{"compound": "rhombohedral SnSb₂Se₂Te₂", "space_group": "R3̄m", "system": "under biaxial strain of +1.6% in the (0001) plane, other dimensions fixed", "method": "PBEsol", "calculated E_g [eV]": 0.00}
{"compound": "Si2GeSn", "space_group": "R3m", "method": "PBEsol", "density of states N(E) averaged over approximately E_F ± 0.2 eV [states/eV per atom]": 0.061}
{"compound": "A15 Ta3Au", "space_group": "Pm-3n", "method": "PET-OMat-S (machine-learned potential)", "lowest optical phonon frequency at Γ (imaginary shown as negative) [cm-1]": 60.37}
{"compound": "rhombohedral Zr₂S₃Te", "space_group": "R3̄m", "method": "SevenNet-l3i5 (machine-learned potential)", "formation energy from the elements [eV per atom]": -1.35}
{"compound": "TiV2Si2C5", "space_group": "R3m", "method": "MACE-MPA-0 (machine-learned potential)", "bulk modulus B [GPa]": 197}
{"compound": "Sc2AlInN4", "space_group": "Imma", "system": "Imma order with 62% unlike pairs", "method": "PBEsol", "mass density [g/cm^3]": 5.469, "average distance from each atom to its closest neighbor [Å]": 2.167, "a [Å]": 6.309, "unit cell dimension b [Å]": 8.813, "c-axis lattice parameter [Å]": 6.285}
{"compound": "Hg8WSSe6", "space_group": "P3m1", "method": "PET-OMAD-S (machine-learned potential)", "remark": "doubtful: it includes the strain energy of another functional's geometry", "formation energy from the elements [eV per atom]": 0.21}
{"compound": "matlockite-type BiOCl", "system": "ε_[110] = +4.5%, uniaxial", "method": "HSE06@PBE", "calculated E_g [eV]": 3.48, "experimental value": "unstrained BiOCl (P4/nmm): band gap 3.2 eV (approximate value)"}
{"compound": "hexagonal GaAl₂N₃", "space_group": "P6₃mc", "method": "PBE", "mean atomic volume [Å3/atom]": 11.0}
{"compound": "HgZn3S4", "space_group": "P3m1", "system": "-0.75% biaxial strain in the (0001) plane", "method": "PBEsol", "electron effective mass m* [m0]": 0.11}
{"compound": "Ga2PAs", "space_group": "P-4m2", "system": "+1% biaxial strain in the (100) plane, other dimensions held", "method": "PBEsol", "remark": "without LO-TO splitting", "maximum zone-center phonon frequency (no LO-TO splitting) [cm-1]": 350}
{"compound": "cubic Mg₃BiH₃", "space_group": "Pm3̄m", "method": "PET-MAD-S 1.6 (machine-learned potential)", "lowest optical phonon frequency at Γ (imaginary shown as negative) [cm-1]": -502.1}